Simulation summary

gaseous MoCp(OH)2, name: (cyclopentadienyl)dihydroxomolybdenum by CCSD(T)//ωB97X-D3(BJ) (remark: not checked against measurements; a ground state's spin is unsure) => vertical ionization potential 6.45 eV, adiabatic ionisation energy 6.18 eV, VEA 0.24 eV, AEA 0.90 eV
gaseous GeH(OMe)3, name: trimethoxygermane by CCSD(T)//ωB97X-D3(BJ) (remark: not checked against measurements) => vertical ionization potential 10.40 eV, adiabatic ionisation energy 9.64 eV